DFT results

gas-phase dissociation MoO2Cl2(py)⁻ → MoO2Cl(py) + Cl⁻, py: pyridine by ωB97M-V//ωB97X-D3(BJ) (remark: not checked against measurements) → energy of dissociation at 0 K 1.90 eV
glassy InGaZnO4, Ga atom (bonded to 4 O; 3.52 Å from the defect) at an O vacancy (charge 0; the missing O was bonded to 1 Ga and 2 Zn; nearest metals Zn at 1.8 Å, Zn at 2.4 Å, Ga at 3.5 Å, Zn at 3.6 Å and Zn at 3.6 Å) by r²SCAN (remark: such values missed their lab check; a learned potential made the glass; it may ionize in a larger cell; includes a lasting rearrangement of the glass) → ⁷¹Ga QCC (C_Q) 8.2 MHz, quadrupolar asymmetry parameter ηQ 0.67
gaseous AlH2(SiMe3), name: dihydrido(trimethylsilyl)aluminium by r²SCAN-D4//ωB97X-D3(BJ) (remark: not checked against measurements) → ionization energy without geometry relaxation 8.50 eV, adiabatic ionization energy 7.67 eV, vertical electron affinity 0.61 eV, adiabatic electron affinity 0.83 eV, anion vertical detachment energy 1.36 eV
the gas-phase ligand exchange Pt(MeCp)(CH3)3 + AlH3 → PtH(MeCp)(CH3)2 + AlH2(CH3) by transition-state theory with Eckart tunneling on ωB97M-V//ωB97X-D3(BJ) (remark: not checked against measurements) → log10 k_HPL at 100 °C (k in cm³/molecule/s) -20.0, log10 k_HPL at 200 °C (k in cm³/molecule/s) -18.9, log10 k_HPL at 300 °C (k in cm³/molecule/s) -18.1, log10 k_HPL at 400 °C (k in cm³/molecule/s) -17.5
Ta(NH2)Cp(CO) adsorbed on N-terminated ε-TaN(10-11) by optB88-vdW//rev-vdW-DF2 (remark: the same calculation in rev-vdW-DF2 missed its lab check) → formation energy relative to Ta(s), CH4(g), H2O(g), NH3(g) and H2(g) 2.15 eV
amorphous In-Ga oxide (In:Ga = 3:1), In atom (bonded to 6 O; 3.62 Å from the defect) at an O vacancy holding one H (charge -1; as H on metal; the missing O was bonded to 3 In and 1 Ga; nearest metals Ga at 1.3 Å, In at 1.7 Å, In at 2.6 Å, In at 2.6 Å and In at 3.7 Å) by r²SCAN (remark: not checked against measurements; a learned potential made the glass; metals trap two of the electrons, and in HSE06 such forms are almost never as stable as charge +1; without the cell's charged background, about 0.2 eV higher per unit of positive charge; with the core hole its sign may differ) → initial-state ΔBE(In 1s) vs. the In mean in the defect-free film -0.17 eV, initial-state In 1s core-level binding energy shift relative to the same atom in the defect-free structure 0.01 eV
slab model of the monoclinic ZrO2 (001) surface (P21/c, free-standing, 6 cation layers), after adsorption of 1 HF per 27 Å² on each of the two surfaces by one-shot HSE06 on r²SCAN+rVV10 orbitals and geometries (remark: not checked against measurements; sensitive to the arrangement of H; the k-mesh can miss a band edge) → depth of the bulk conduction band minimum below the mean vacuum level of the two faces 3.22 eV
bond-breaking step RhCl(PF3)2* → Rh(PF3)2* + Cl* on chlorine-precovered rhodium (111), 2.5 Cl nm⁻², supercell area of 1.57 nm² by rev-vdW-DF2 (remark: this method missed its lab check on clean surfaces' barriers) → apparent activation energy relative to the gas-phase reactant -3.21 eV, ΔETS relative to the clean surface (gas-phase reference for both) 0.04 eV
dried amorphous SiO2, with strained, exposed Si and 1.4 free OH per nm², N atom (bonded to H, C and N) of intact adsorbed 1,2,4-triazole, coverage 0.69 per nm² by PBEsol ΔSCF on r²SCAN+rVV10 geometries (remark: its lab check passed, but had no case like this; one small patch, and a learned potential made the glass; the surface is metastable, as it has a lower form; less sure, as electrons probably drifted into a level that the hole pulls down) → N 1s core-level binding energy (CLBE, from the surface's pre-adsorption vacuum level, aligned to one measured peak) 409.10 eV
N on O's site in amorphous In-Ga-Zn oxide (In:Ga:Zn = 10:1:1), at an O site originally bonded to In at 2.07 Å, In at 2.10 Å, In at 2.16 Å by DD-PBE0 (remark: a learned potential made the glass; not checked against measurements, and a related check on crystals missed; one site in one model) → (+1/-1) charge transition level below the CBM 0.47 eV, (+1/-1) charge transition level above the VBM 2.33 eV
amorphous InGaZnO_x (In/Ga/Zn molar ratio 2/2/1), O atom (bonded to 1 In, 1 Ga and 1 Zn at 1.84 to 2.14 Å), melt-quench model no. 5, without defects by r²SCAN (remark: such values missed their lab check; a learned potential made the glass) → ¹⁷O quadrupolar coupling constant C_Q 3.97 MHz, quadrupolar asymmetry parameter ηQ 0.43
cubic boron arsenide (space group F-43m, cubic), W in an interstitial position by r²SCAN with HSE06 band edges (remark: a lower state may be missing; spin-orbit coupling matters here, and is left out; less sure for a partly filled d or f shell; a charge may not be stable) → (+2/+1) charge transition level above the VBM 0.16 eV, (+2/+1) charge transition level below the CBM 1.67 eV
[La(H2O)9]³⁺(aq) + NH3(aq) ⇌ [La(NH3)(H2O)7]³⁺(aq) + 2 H2O by r²SCAN-D4/SMD//B3LYP-D4 with 12 explicit outer waters (remark: the same calculation in ωB97M-V/SMD missed its lab check; the method's mean absolute error on like measurements is 1.9 log units) → log10 of the association constant at 25 °C 0.3
amorphous In-Ga oxide (In:Ga = 1:1), Ga atom (bonded to 4 O; 3.34 Å from the defect) at interstitial H (charge +1; as a hydroxyl; nearest metals In at 2.6 Å, In at 2.7 Å, Ga at 2.8 Å, In at 2.8 Å and Ga at 2.9 Å) by r²SCAN (remark: not checked against measurements; a learned potential made the glass; without the cell's charged background, about 0.2 eV higher per unit of positive charge; with the core hole its sign may differ) → initial-state ΔBE(Ga 1s) vs. the Ga mean in the defect-free film -0.07 eV, initial-state Ga 1s core-level binding energy shift relative to the same atom in the defect-free structure 0.08 eV
reaction MoCl5* + H* → MoCl4* + HCl* on the Mo(321) surface by r²SCAN+rVV10//rev-vdW-DF2 (remark: this method puts whole depositions too far uphill) → reaction energy relative to isolated adsorbed species, without coadsorbate interactions 1.73 eV
monoclinic hafnium oxide (space group P21/c, monoclinic), N–N defect pair (N_i–N_i), charge +2, at a 3-fold site of O, C1 symmetry, local vibrational mode: the 4th highest of 4 by r²SCAN (remark: its lab check passed, but had no case like this) → harmonic wavenumber 956 1/cm, harmonic frequency with ¹⁵N substituted for ¹⁴N at both N atoms of the defect 941 1/cm
β-Ga2O3 (space group C2/m), Cu on Ga's site, charge -1, spin 1/2, on the Ga site with 6 O at a mean 2.00 Å, about C1 symmetry, nucleus: Cu with 6 O at 1.95 to 2.25 Å, part of the defect and with the most spin by r²SCAN on HSE06 geometries (remark: transition-metal guests' couplings missed their lab check; the orbital term is left out, and may be large) → anisotropic part (A∥ − A_iso)/2 of the ⁶³Cu hyperfine interaction 277 MHz
neutral complex [SnF2(OH)2(H2O)2] in water, oct., spin mult. 1 by ωB97M-V/SMD//B3LYP-D4 with 12 explicit outer waters → total intrinsic atomic orbital (IAO) charge on the outer waters 0.19 e
gas-phase dissociative ionization e⁻ + Rh(acac)(cod) → Rh(acac)⁺ + cod + 2 e⁻, acac: acetylacetonato, cod: 1,5-cyclooctadiene by r²SCAN-D4//ωB97X-D3(BJ) (remark: not checked against measurements) → reaction threshold energy from thermochemistry at 0 K 10.88 eV
SiF3CH3(ads) on Si-terminated TiSi2(111), C54 phase by RPBE//rev-vdW-DF2 (remark: the same calculation in rev-vdW-DF2 missed its lab check) → E_ads (negative if bound) 0.11 eV, ΔE_form (ref. CH4(g), SiH4(g), HF(g), H2(g)) -3.26 eV
bare NiSi (010) substrate (Pnma axes, b < a, c), Si atom (in SiH3; bonded to 3 H, and to 2 Ni and Si of the surface) of reacted SiH3Cl (split into SiH3 (on Ni and Si) and Cl (on Si)), areal coverage of 0.89 per square nanometer by PBEsol ΔSCF on r²SCAN+rVV10 geometries (remark: its lab check passed, but had no case like this; the thin slab distorts; the surface is metastable, as it has a lower form; other products may be lower) → Si 2p3/2 core-electron binding energy (CEBE) from EF on a scale anchored to one measured line 100.15 eV, ΔBE(Si 2p3/2) vs. the substrate peak 0.38 eV
Ga-Zn-O in the amorphous phase (Ga:Zn at. ratio 1:1), Ga atom (neighbours O at 1.83, 1.84 and 1.91 Å; H at 1.73 Å; nearest metal Zn at 2.76 Å; 1.73 Å from the defect) at an O vacancy holding one H (charge 0; as H on metal; the missing O was bonded to 2 Ga and 1 Zn; nearest metals Ga at 1.8 Å, Ga at 2.0 Å, Zn at 2.4 Å, Ga at 3.6 Å and Ga at 3.7 Å) by HSE06 on r²SCAN geometries (remark: a learned potential made the glass; this form is never the stable one in HSE06) → s-like net spin within the atom's PAW radius 0.009 electrons, l = 1 projected spin population in the atom's PAW augmentation sphere 0.021 electrons, l = 2 spin population in the atom's PAW augmentation sphere 0.017 electrons
wurtzite AlN with 16.7% In on the cation sublattice, (0001) layer under equibiaxial strain of 0%, one Al40In8N48 special quasi-random cell, domain-wall-free polarity inversion through the h-BN-like layered structure by LDA (remark: not checked against measurements) → polarization reversal barrier 489.6 meV per formula unit, ΔE(reversed − initial), same dopant site occupancy 0.2 meV per formula unit, spontaneous polarization Ps (half the switched charge along c) 132.1 μC cm⁻²
Ru(0001) (clean surface), surface Ru atom (bonded to 9 Ru, and to F of the adsorbate; level with the adsorbate-free surface's top heavy atom; one of 3 alike) beside intact adsorbed TaF5, areal coverage of 0.99 per square nanometer by r²SCAN+rVV10 → min. Ru-Ru bond distance 2.59 Å, longest Ru-Ru bond distance 2.74 Å, Ru–F(ads) bond length 2.23 Å
gas-phase dissociative ionization e⁻ + AlF3(thf) → AlF3 + THF⁺ + 2 e⁻, thf: tetrahydrofuran by ωB97M-V//ωB97X-D3(BJ) (remark: not checked against measurements) → reaction threshold energy from thermochemistry at 0 K 10.89 eV
sapphire (alumina), P incorporated on the Al sublattice, μ_tot(q = +1) = 1 μB, μ_tot(q = 0) = 0 μB by HSE06 (remark: one charge is never the lowest (negative U); such barriers missed their lab check, and real ones can be far lower) → classical barrier for electron capture at charge state +1 (configuration-coordinate diagram) 0.50 eV, Marcus electron-capture barrier, q = +1 0.54 eV, classical hole capture barrier at charge 0 from the configuration coordinate diagram 1.49 eV, Marcus barrier height for hole trapping at the defect with charge 0 0.96 eV
gas-phase dissociative ionization e⁻ + InMe2(NHMe) → InMe2⁺ + NHMe + 2 e⁻ by CCSD(T)//ωB97X-D3(BJ) (remark: not checked against measurements) → reaction threshold energy from thermochemistry at 0 K 8.87 eV
dimerized Si(100)-(2×1) with one terminal Si-F bond per dimer atom, etch step (*Si)2SiF2 + HCl(g) → (*Si)SiClF2 + *SiH (HCl breaking the Si-Si back bond; once the site has reacted with 1 F2), cell area 1.18 nm² by transition-state theory on HSE06-D3(BJ)//r²SCAN+rVV10 (remark: r2SCAN+rVV10 missed its lab check on barriers) → log10 reaction rate (s⁻¹ per free site, from gas, 1 Torr, 25 °C) -23.9, log10 reaction rate (s⁻¹ per free site, from gas, 1 Torr, 250 °C) -12.4, log10 reaction rate (s⁻¹ per free site, from gas, 1 Torr, 600 °C) -6.1, log₁₀[k(25 °C)/s⁻¹] for reaction from the adsorbed complex -17.5, log₁₀[k(250 °C)/s⁻¹] for reaction from the adsorbed complex -4.9
the aqueous cleavage of the Si-O bond of Si(CH3)3-OSiH3 (a cluster model of a low-k organosilicate) by water, 3 further explicit waters, in pure water, direct path with no adduct by ωB97M-V/SMD//B3LYP-D4 (remark: this method missed its lab check) → ΔG of the reactant complex vs. separated reactants (25 °C) 22.3 kJ/mol, free-energy barrier from the separated reactants for forming one Si–O bond and cleaving another Si–O bond with 4 hydrogen transfers at 25 °C 148.7 kJ/mol, ΔG(separated reactants → product complex) at 25 °C 32.0 kJ/mol
a-Si3N4 with 4.3 NH2/nm² and 4.3 NH/nm², MoO2Cl2 adsorbed on a full inhibitor layer of CF3COOH (bound by CF3COOH + NH2* → C2O2F3* + NH3; 3.4 per nm²), less one molecule per cell,, cell footprint 1.16 nm², gas pressure set to 10 Pa by transition-state theory on rev-vdW-DF2//r²SCAN+rVV10 (remark: not checked against measurements; one patch of a glass that a learned potential made; the slab has a lower form; with estimated vibrations) → log₁₀ of the equilibrium fractional surface coverage of the undissociated molecule at 400 °C, reactions excluded -8.0
Zn-doped tetragonal (P42/nmc) ZrO2 with Zn on 3.12% of cation sites and compensating vacancies on 1.56% of O sites, εxx = εyy = 0% referred to the polar phase's (001) plane, this phase's own lowest-energy orientation, one SQS realization, Zr31ZnO63 by LDA (remark: not checked against measurements) → ε∞ (mean) 5.49
SiO2/Si3N4, N vacancy (charge +1; 5.8 Å into the amorphous Si3N4 from the interface; nearest its centre are Si at 1.6 Å, Si at 1.6 Å and N at 2.5 Å) in a stack by PBEsol on HSE06 geometries (remark: atoms' shifts narrowly missed their lab check; one small model of the interface; atoms move off their sites) → change in initial-state Si 2p binding energy caused by the defect at one atom 2.9 Å from its centre 0.66 eV, initial-state contribution to the defect-induced N 1s binding-energy shift ΔEB of an individual atom 3.0 Å from the defect center (algebraically lower of 2 distinct shifts at that distance) 0.10 eV, defect-induced ΔEB(N 1s) (initial state, one atom 3.0 Å from the defect center, higher of 2 distinct values there) 1.33 eV, change in initial-state Si 2p binding energy caused by the defect at one atom 3.0 Å from its centre 0.43 eV, initial-state contribution to the defect-induced N 1s binding-energy shift ΔEB of an individual atom 3.1 Å from the defect center (algebraically lower of 2 distinct shifts at that distance) -0.04 eV, defect-induced ΔEB(N 1s) (initial state, one atom 3.1 Å from the defect center, higher of 2 distinct values there) 0.81 eV